Compound & Symmetry & Functional & Remark & E$_{f}$ [eV/atom] \\
\hline
TiTa$_{3}$V$_{2}$N$_{6}$ & R32 & PET-OMat-S (machine-learned potential) & - & -1.19 \\
ordered SnSe$_{0.25}$S$_{0.75}$ & Cm & r2SCAN+rVV10 & - & -0.53 \\
LaRuAs$_{2}$ & R-3m & LDA & doubtful: it includes the strain energy of another functional's geometry & -0.84 \\
Y$_{2}$GaSi$_{2}$ & P4/mbm & HSE06 & - & -0.77 \\
SiPtO$_{4}$ & I4$_{1}$md & PBEsol & - & -1.62 \\
LaGa$_{6}$Si & P4/mmm & HSE06 & - & -0.27 \\
ordered Si$_{0.75}$Ge$_{0.25}$S$_{1.5}$Se$_{0.5}$ & P1 & HSE06+D3(BJ) & - & -0.66 \\
NbMn & Pm-3m & RPA@PBEsol & doubtful: it includes the strain energy of another functional's geometry & -0.16 \\
tetragonal Pt2Ni2AgIrAl6 & No. 107 & LAK & doubtful: it includes the strain energy of another functional's geometry & -0.65 \\
ordered Mg$_{0.75}$Zn$_{0.25}$Te & R-3m & r2SCAN+D3(BJ) & - & -0.79 \\
monoclinic Bi2STeSe & P2/m & optB86b-vdW & doubtful: it includes the strain energy of another functional's geometry & -0.39 \\
Pb4SnSe2Te3 & R3m & PET-OMAD-S (machine-learned potential) & - & -0.41 \\
LiTlInNbTe$_{4}$ & I222 & PET-OMat-S (machine-learned potential) & - & -0.39 \\
Cs$_{2}$TlInBr$_{4}$ & P2/m & MACE-MPA-0 (machine-learned potential) & - & -1.40 \\
GaAlS3 & Cc & SCAN+rVV10 & - & -1.06 \\
BaSrB$_{2}$O$_{5}$ & P1 & LDA & doubtful: it includes the strain energy of another functional's geometry & -3.09 \\
ordered Mg$_{0.25}$Zn$_{0.75}$S$_{0.25}$Te$_{0.75}$ & Pmm2 & SCAN & doubtful: it includes the strain energy of another functional's geometry & -0.72 \\
ordered CdSnAs$_{0.5}$PSb$_{0.5}$ & C2 & optB86b-vdW & doubtful: it includes the strain energy of another functional's geometry & -0.03 \\
LuNbO4 & C2/m & r2SCAN+D3(BJ)-ATM & doubtful: it includes the strain energy of another functional's geometry & -3.35 \\
Sr$_{2}$Cu$_{2}$Ga & Immm & PET-OMAD-S (machine-learned potential) & - & -0.18 \\
Mn$_{3}$MoS$_{8}$ & R-3m & TM & doubtful: it includes the strain energy of another functional's geometry & -0.63 \\
LaPdNi$_{4}$ & Cmmm & MACE-MPA-0 (machine-learned potential) & - & -0.36 \\
ordered Zr$_{0.5}$Ti$_{0.5}$AgSi$_{2}$ & P4mm & HSE06 & - & -0.29 \\
Ba$_{4}$PO & P2/m & LDA & doubtful: it includes the strain energy of another functional's geometry & -1.25 \\